Simulation summary

GaBAs2 in R3m was studied in PBEsol, where its elastic Debye temperature equals 438.4 K.
WBeO4 in F-43m was studied in PBEsol, where its elastic Debye temperature equals 347.5 K.
Within r²SCAN, Al2CuCo in Fm-3m is found to have an elastic Debye temperature of 509.5 K.
Within PET-OMAD-S (machine-learned potential), Be7Mg in P-6m2 is found to have an elastic Debye temperature of 993.3 K.
B1 CdS was studied in PBEsol, where its elastic Debye temperature equals 309.1 K. When CdS (P63mc) is measured, the Debye temperature is 210 K (300 K).
Within r2SCAN+D4, ordered InP0.5As0.5 in R-3m is found to have an elastic Debye temperature of 282.2 K.
Within r²SCAN, Ga2Au in Fm-3m is found to have an elastic Debye temperature of 173.2 K. In the lab, it shows a Debye temperature of 196 K (fluorite).
hexagonal close-packed Li was studied in PBEsol, where its elastic Debye temperature equals 388.0 K. As measured, it has a Debye temperature of 355 K (hcp, calorimetric).
Within PBEsol, PdZn in P4/mmm (on the lattice of NiZn) is found to have an elastic Debye temperature of 463.2 K.
Within PBEsol, γ-CuTi in P4/nmm is found to have an elastic Debye temperature of 442.6 K. Experiment gives Cu0.5Ti0.5 (alloy, amorphous) a Debye temperature of 326 K (calorimetric, melt-spun ribbon, from low-temperature T^3 term, pulse calorimetry).
TaSiC2 in R-3m was studied in PBEsol, where its elastic Debye temperature equals 661.9 K.
Within PBEsol, CdSr in Pm-3m is found to have an elastic Debye temperature of 191.9 K.